Pt3MoSe2Te6 (space group No. 156) by SCAN (remark: doubtful: it includes the strain energy of another functional's geometry) → energy of formation -0.15 eV/atom
Cu3In2Ge (space group No. 191), on the lattice of Ni3In2Ge by DFT-LDA → density of states within about 0.2 eV of the Fermi level 0.362 states/eV per atom